Relaxed structures from a DFT study of C on Si's site next to C on Si's site in Si3N4 (P63/m)

They can include metastable forms and reference structures, such as a clean host or a free molecule. Learned potentials proposed many of the starting structures, and made any amorphous part.

A periodic cell (C2N96Si70, charge -2), relaxed in DD-r2SCAN (24.8% exact exchange):
168
Lattice="0 -13.1054 0 11.3496 -6.5527 0 -3.7832 6.5527 11.5686" pbc="T T T"
N 8.578 -15.286 0.74
Si 5.361 -14.639 0.717
Si 9.973 -14.266 0.738
N 5.159 -12.924 0.714
N 1.365 -11.148 0.724
N 8.923 -11.145 0.721
Si -0.217 -10.45 0.723
Si 7.329 -10.486 0.729
N 0.013 -8.739 0.733
Si 1.602 -8.06 0.726
Si 9.025 -8.067 0.737
N 8.974 -6.355 0.727
N 1.391 -6.343 0.726
N 5.152 -4.687 0.741
Si 3.606 -3.94 0.728
N 3.78 -2.216 0.716
N 0.974 -2.142 0.725
Si 2.406 -1.17 0.717
N 7.425 -8.762 0.813
N 4.939 -8.746 0.822
C 6.208 -8.225 1.408
N 10.329 -17.493 2.172
Si 7.755 -15.825 2.172
N 6.193 -15.082 2.167
N 2.376 -13.335 2.163
N 9.948 -13.307 2.177
Si 5.128 -11.997 2.168
Si 2.178 -11.621 2.169
Si 9.756 -11.588 2.171
N 3.756 -10.961 2.167
N 6.543 -11.025 2.17
Si 3.991 -9.261 2.169
N 2.433 -8.515 2.17
N 9.901 -8.528 2.172
N 6.229 -7.001 2.168
Si 1.36 -5.39 2.167
Si 8.939 -5.426 2.173
Si 5.981 -5.235 2.169
N -0.017 -4.352 2.168
N 2.764 -4.398 2.167
N 7.539 -4.436 2.173
Si 0.15 -2.631 2.168
C 6.208 -8.224 2.93
N 7.425 -8.761 3.526
N 4.939 -8.746 3.515
N 8.578 -15.283 3.606
Si 5.359 -14.639 3.616
Si 9.974 -14.265 3.615
N 5.16 -12.924 3.622
N 1.366 -11.146 3.612
N 8.922 -11.146 3.621
Si -0.216 -10.45 3.621
Si 7.328 -10.485 3.61
N 0.013 -8.738 3.62
Si 1.602 -8.06 3.612
Si 9.025 -8.066 3.607
N 8.977 -6.354 3.619
N 1.387 -6.343 3.608
N 5.153 -4.689 3.598
Si 3.605 -3.942 3.606
N 3.779 -2.218 3.61
N 0.974 -2.145 3.609
Si 2.405 -1.171 3.611
N 3.815 -10.88 5.028
Si 4.122 -9.152 5.022
N 2.492 -8.482 5.03
Si 0.161 -2.653 5.047
N -1.446 -1.998 5.038
N 2.393 -0.193 5.035
Si 5.153 -11.962 5.064
Si 2.229 -11.569 5.052
N 6.564 -10.972 5.074
N -1.404 -6.765 5.06
Si 1.375 -5.396 5.056
Si 8.903 -5.412 5.067
Si 6 -5.109 5.083
Si -1.59 -5.047 5.065
N -0.01 -4.369 5.054
N 2.774 -4.394 5.057
N 7.57 -4.34 5.062
Si 7.777 -2.658 5.065
N 6.199 -1.951 5.062
N -1.021 2.161 5.062
N 6.272 -6.698 5.19
N 8.588 -15.261 6.515
N 5.181 -12.903 6.51
N 8.936 -11.159 6.513
N 1.389 -11.129 6.494
Si -0.197 -10.449 6.498
Si 7.361 -10.44 6.518
N 7.581 -8.752 6.543
N 0.029 -8.735 6.489
N 4.842 -8.724 6.516
Si 1.626 -8.066 6.485
Si 9.142 -8.068 6.518
Si -1.357 -7.706 6.51
Si 6.229 -7.658 6.484
N 1.4 -6.35 6.496
N 9.017 -6.349 6.521
N 5.16 -4.536 6.523
Si 3.583 -3.886 6.504
N 0.983 -2.155 6.482
N 3.764 -2.175 6.486
Si 5.354 -1.519 6.509
Si 2.39 -1.139 6.486
Si 4.019 -9.216 7.944
N 2.439 -8.498 7.944
Si 1.378 -5.406 7.946
Si 5.986 -5.058 7.944
N 0.006 -4.37 7.949
N 2.769 -4.393 7.946
N 2.368 -0.205 7.906
Si 5.166 -11.96 7.96
N 3.795 -10.924 7.95
N 6.566 -10.947 7.965
N -1.398 -6.758 7.956
N 6.184 -6.767 8
Si -1.576 -5.04 7.957
N 7.576 -4.37 7.961
Si 0.225 -2.657 7.961
Si 7.77 -2.661 7.956
N -1.355 -1.963 7.964
N 6.197 -1.957 7.953
Si -2.396 1.15 7.956
Si 2.205 1.506 7.96
N -1.009 2.182 7.951
Si 7.363 -10.45 9.415
N -0.012 -8.721 9.395
N 4.812 -8.723 9.405
N 7.598 -8.742 9.442
Si 1.584 -8.069 9.388
Si -1.386 -7.692 9.408
Si 6.21 -7.708 9.415
N 1.391 -6.349 9.392
N -2.397 -4.589 9.409
N 5.153 -4.606 9.399
Si 3.58 -3.891 9.389
N 1.053 -2.174 9.386
N 3.788 -2.199 9.368
Si -2.161 -1.514 9.423
Si 5.348 -1.516 9.4
Si 2.435 -1.104 9.419
N -2.364 0.205 9.408
N 5.222 0.202 9.396
N 1.381 2.03 9.382
Si -0.197 2.672 9.396
N -2.802 4.413 9.419
N 2.473 -0.145 10.715
Si 3.997 -9.215 10.846
N 2.419 -8.501 10.84
Si 1.371 -5.409 10.841
Si 5.976 -5.051 10.843
N 2.781 -4.421 10.835
Si 5.117 1.138 10.849
Si -2.405 1.158 10.846
Si 2.215 1.445 10.823
N -1.009 2.168 10.843
N 6.546 -10.951 10.852
N 3.784 -10.896 10.855
N 6.164 -6.767 10.869
N -1.386 -6.744 10.854
Si -1.553 -5.015 10.856
N 7.559 -4.367 10.85
N 0.032 -4.327 10.874
Si 7.726 -2.651 10.859
Si 0.338 -2.598 10.884
N 6.12 -1.997 10.875
N -1.292 -1.933 10.878

A periodic cell (C2N96Si70, charge +1, net moment 1 μB), relaxed in r2SCAN:
168
Lattice="0 -13.173 0 11.4081 -6.5865 0 -3.8027 6.5865 11.6245" pbc="T T T"
N 8.631 -15.359 0.73
Si 5.393 -14.707 0.738
Si 10.034 -14.341 0.722
N 1.397 -11.192 0.724
N 8.995 -11.215 0.734
Si -0.196 -10.501 0.708
N 0.015 -8.783 0.718
N 4.83 -8.775 0.712
Si 1.606 -8.096 0.717
Si 6.214 -7.741 0.735
N 1.388 -6.37 0.73
N 9.009 -6.38 0.722
N 5.18 -4.615 0.734
Si 3.588 -3.917 0.732
N 3.788 -2.195 0.734
Si 2.399 -1.155 0.742
N 5.242 -12.967 0.762
Si 7.434 -10.53 0.839
Si 9.171 -8.09 0.824
N 0.959 -2.145 0.771
N 7.583 -8.808 0.875
N 10.412 -17.591 2.168
Si 7.833 -15.869 2.187
N 6.235 -15.18 2.186
N 2.414 -13.366 2.184
N 9.999 -13.388 2.184
Si 5.182 -12.062 2.232
Si 9.798 -11.677 2.169
Si 2.242 -11.641 2.174
N 3.854 -10.967 2.187
Si 4.056 -9.243 2.188
N 2.467 -8.532 2.178
N 6.209 -6.783 2.174
Si 9.023 -5.463 2.187
Si 1.347 -5.411 2.183
Si 6.024 -5.06 2.186
N -0.058 -4.356 2.222
N 2.764 -4.414 2.181
N 7.634 -4.416 2.206
Si 0.144 -2.618 2.238
N 6.745 -11.168 2.414
N 9.963 -8.448 2.358
N 8.634 -15.354 3.641
Si 5.39 -14.761 3.643
Si 10.042 -14.348 3.634
N 5.164 -13.042 3.637
N 8.799 -11.314 3.634
N 1.418 -11.182 3.629
C 7.438 -11.18 3.635
Si -0.183 -10.506 3.622
N 0.022 -8.785 3.624
N 4.944 -8.78 3.625
N 7.904 -8.567 3.631
Si 1.608 -8.089 3.625
C 9.234 -7.976 3.63
Si 6.34 -7.713 3.63
N 9.133 -6.459 3.627
N 1.374 -6.364 3.635
N 5.174 -4.616 3.637
Si 3.574 -3.933 3.642
N 1.029 -2.154 3.633
N 3.792 -2.222 3.641
Si 2.438 -1.148 3.634
N 6.746 -11.169 4.857
N -1.445 -1.861 4.903
Si 5.183 -12.064 5.042
N -0.058 -4.355 5.044
Si 0.144 -2.617 5.027
Si 2.243 -11.641 5.085
N 3.855 -10.968 5.073
Si 4.059 -9.244 5.063
N 2.47 -8.531 5.07
N -1.41 -6.801 5.084
N 6.21 -6.783 5.086
Si 9.021 -5.463 5.065
Si 1.347 -5.409 5.089
Si -1.61 -5.091 5.097
Si 6.023 -5.06 5.087
N 2.763 -4.412 5.104
N 7.632 -4.415 5.067
Si 7.831 -2.696 5.095
N 6.232 -2.008 5.102
N 2.415 -0.194 5.085
N -0.997 2.168 5.074
Si 7.435 -10.53 6.431
N 7.585 -8.808 6.393
Si 9.172 -8.09 6.437
N 5.245 -12.97 6.513
N 1.4 -11.192 6.534
N 8.997 -11.213 6.532
Si -0.194 -10.5 6.529
N 0.016 -8.781 6.523
N 4.837 -8.78 6.536
Si 1.608 -8.094 6.528
Si -1.375 -7.754 6.547
Si 6.217 -7.741 6.524
N 1.39 -6.366 6.542
N 9.004 -6.381 6.529
N 5.175 -4.618 6.541
N 0.959 -2.145 6.494
Si 2.399 -1.155 6.528
N 8.625 -15.355 6.554
Si 3.585 -3.917 6.559
N 3.786 -2.196 6.555
Si 5.391 -1.537 6.552
N 6.603 -11 7.902
N -1.412 -1.981 7.915
Si 5.197 -12.022 7.97
N 3.811 -10.987 7.987
Si 4.013 -9.268 7.988
N 2.436 -8.544 7.988
N -1.41 -6.801 7.997
N 6.202 -6.802 7.982
Si 1.383 -5.427 8.008
Si -1.582 -5.079 7.995
Si 6.01 -5.072 7.994
N -0.001 -4.389 7.979
N 2.784 -4.406 8.028
N 7.601 -4.393 7.996
Si 0.183 -2.668 7.958
Si 7.806 -2.675 8.011
N 6.214 -1.98 8.02
N 2.39 -0.214 7.988
Si -2.42 1.158 7.982
Si 2.218 1.513 7.993
N -1.01 2.173 7.981
Si 7.397 -10.505 9.395
N -0.001 -8.783 9.441
N 4.82 -8.772 9.443
N 7.602 -8.788 9.395
Si 1.593 -8.103 9.448
Si 6.219 -7.75 9.436
N -2.427 -4.621 9.433
N 0.997 -2.174 9.419
Si -2.216 -1.519 9.402
Si 2.407 -1.161 9.443
N -2.392 0.206 9.433
N 5.228 0.207 9.435
N 1.38 1.964 9.446
Si -0.205 2.67 9.441
Si -1.39 -7.75 9.456
N 1.419 -6.373 9.468
N 5.171 -4.63 9.457
Si 3.59 -3.916 9.499
N 3.791 -2.199 9.499
Si 5.385 -1.522 9.486
N -2.807 4.417 9.474
Si 5.19 -12.015 10.89
N 3.804 -10.981 10.903
N 6.599 -10.999 10.869
Si 4.011 -9.265 10.901
N 2.425 -8.559 10.904
N -1.415 -6.798 10.907
N 6.198 -6.803 10.895
Si 1.389 -5.431 10.93
Si -1.59 -5.072 10.892
Si 6.023 -5.08 10.894
N 0.003 -4.396 10.897
N 7.605 -4.391 10.911
Si 0.203 -2.678 10.882
Si 7.788 -2.669 10.931
N -1.377 -1.961 10.872
N 2.398 -0.216 10.902
Si -2.419 1.155 10.892
Si 2.213 1.515 10.903
N -1.017 2.175 10.897
N 2.795 -4.409 10.994
N 6.19 -1.985 10.972

A periodic cell (C2N96Si70), relaxed in r2SCAN:
168
Lattice="0 -13.173 0 11.4081 -6.5865 0 -3.8027 6.5865 11.6245" pbc="T T T"
N 8.636 -15.373 0.733
Si 5.421 -14.701 0.737
Si 10.03 -14.339 0.733
N 1.391 -11.197 0.723
N 8.986 -11.242 0.727
Si -0.212 -10.52 0.723
N 0.004 -8.797 0.739
N 4.832 -8.775 0.718
Si 1.599 -8.116 0.73
Si 6.235 -7.749 0.733
N 1.408 -6.392 0.732
N 9 -6.411 0.72
N 5.189 -4.608 0.731
Si 3.598 -3.91 0.732
N 1.074 -2.217 0.699
N 3.828 -2.192 0.729
Si 2.434 -1.166 0.716
N 5.258 -12.96 0.762
Si 7.446 -10.513 0.83
N 7.594 -8.808 0.821
Si 9.23 -8.148 0.781
N 10.065 -8.629 2.105
Si 0.174 -2.656 2.143
N 10.4 -17.63 2.187
Si 7.84 -15.891 2.189
N 6.25 -15.178 2.186
N 2.418 -13.374 2.165
N 9.988 -13.378 2.189
Si 5.189 -12.048 2.229
Si 2.238 -11.651 2.17
Si 9.821 -11.644 2.164
N 3.848 -10.969 2.183
Si 4.048 -9.244 2.187
N 2.455 -8.547 2.189
N 6.178 -6.785 2.171
Si 9.008 -5.525 2.203
Si 1.375 -5.439 2.186
Si 6.02 -5.066 2.187
N -0.004 -4.409 2.209
N 2.786 -4.429 2.181
N 7.635 -4.437 2.214
N 6.743 -11.138 2.416
N 8.635 -15.361 3.64
Si 5.385 -14.752 3.629
Si 10.036 -14.339 3.631
N 5.173 -13.031 3.631
N 8.797 -11.283 3.632
N 1.41 -11.186 3.626
C 7.438 -11.15 3.636
Si -0.194 -10.513 3.628
N 0.011 -8.79 3.63
N 4.91 -8.775 3.629
Si 1.601 -8.099 3.636
Si 6.297 -7.703 3.639
N 1.391 -6.376 3.649
N 5.177 -4.604 3.641
Si 3.576 -3.927 3.641
N 1.01 -2.159 3.601
N 3.787 -2.215 3.63
Si 2.412 -1.158 3.617
N 9.087 -6.457 3.705
N 7.815 -8.477 3.809
C 8.934 -7.89 3.969
N 6.742 -11.147 4.865
Si 5.187 -12.051 5.037
N -0.073 -4.335 5.033
Si 0.095 -2.58 4.991
N -1.506 -1.842 4.987
Si 2.236 -11.645 5.081
N 3.847 -10.97 5.07
Si 4.045 -9.246 5.068
N 2.455 -8.542 5.082
N -1.418 -6.787 5.079
N 6.153 -6.77 5.106
Si 1.334 -5.393 5.084
Si 9.006 -5.43 5.114
Si -1.621 -5.071 5.094
Si 6.007 -5.052 5.099
N 2.759 -4.407 5.102
N 7.614 -4.396 5.094
Si 7.82 -2.681 5.09
N 6.224 -1.993 5.087
N 2.398 -0.196 5.071
N -1.002 2.179 5.092
Si 7.425 -10.508 6.449
N 8.623 -15.343 6.541
N 5.234 -12.959 6.506
N 1.394 -11.19 6.533
N 8.985 -11.205 6.536
Si -0.196 -10.491 6.541
N 0.011 -8.771 6.53
N 4.827 -8.782 6.538
N 7.567 -8.797 6.521
Si 1.602 -8.083 6.533
Si 9.149 -8.086 6.523
Si -1.379 -7.742 6.539
Si 6.203 -7.733 6.541
N 1.381 -6.355 6.539
N 3.772 -2.186 6.54
N 0.933 -2.134 6.48
Si 5.377 -1.525 6.531
Si 2.376 -1.154 6.515
N 8.984 -6.367 6.568
N 5.166 -4.597 6.552
Si 3.575 -3.906 6.558
N 6.595 -11.005 7.916
Si 5.188 -12.018 7.97
N 3.802 -10.983 7.983
Si 4.009 -9.267 7.989
N 2.436 -8.534 7.989
N -1.407 -6.792 7.989
N 6.183 -6.79 7.998
Si 1.377 -5.42 8.007
Si -1.588 -5.07 7.993
Si 6.001 -5.061 8.002
N -0.006 -4.382 7.979
N 2.776 -4.398 8.026
N 7.594 -4.381 8.005
Si 0.182 -2.661 7.958
Si 7.802 -2.663 7.994
N -1.41 -1.976 7.966
N 6.213 -1.967 7.981
N 2.377 -0.213 7.979
Si -2.429 1.17 8.011
Si 2.212 1.513 7.991
N -1.012 2.179 7.992
Si 7.388 -10.506 9.409
N 0.007 -8.78 9.443
N 4.824 -8.779 9.442
N 7.598 -8.789 9.434
Si -1.383 -7.747 9.443
Si 6.218 -7.749 9.445
N -2.432 -4.621 9.435
N 1 -2.174 9.42
Si -2.22 -1.52 9.438
Si 5.389 -1.516 9.447
Si 2.409 -1.159 9.438
N 5.21 0.211 9.425
N 1.383 1.969 9.446
Si -0.203 2.673 9.449
N -2.79 4.415 9.439
Si 1.598 -8.097 9.451
N 1.419 -6.369 9.465
N 5.164 -4.628 9.461
Si 3.587 -3.908 9.497
N 3.792 -2.194 9.467
N -2.394 0.206 9.453
Si 5.184 -12.037 10.902
N 3.805 -10.987 10.903
N 6.592 -11.013 10.879
Si 4.021 -9.275 10.9
N 2.444 -8.549 10.899
N -1.395 -6.792 10.891
N 6.198 -6.807 10.902
Si 1.394 -5.426 10.928
Si -1.589 -5.071 10.89
Si 6.023 -5.08 10.896
N 0.004 -4.395 10.897
N 7.607 -4.396 10.905
Si 0.21 -2.677 10.887
Si 7.805 -2.668 10.901
N -1.377 -1.975 10.891
N 6.216 -1.977 10.878
N 2.392 -0.217 10.897
Si -2.416 1.154 10.909
Si 2.214 1.511 10.904
N -1.006 2.166 10.901
N 2.794 -4.404 10.987
